Simulation summary

| Crystal | System | Theory | Remark | ¹⁷O quadrupole coupling C_Q (eQV_zz/h) [MHz] |
|---|---|---|---|---|
| amorphous InGaZnO4 (cooled at 270 K/ps) | O atom (bonded to 1 In, 1 Ga and 1 Zn; 3.30 Å from the defect) at an O vacancy holding two H (charge +2; as one H on metal and a hydroxyl; the missing O was bonded to 1 In, 1 Ga and 2 Zn; nearest metals Ga at 1.8 Å, In at 2.1 Å, Zn at 2.4 Å, Zn at 2.5 Å and In at 3.5 Å) | HSE06 on r2SCAN geometries | such values missed their lab check; a learned potential made the glass | 5.98 |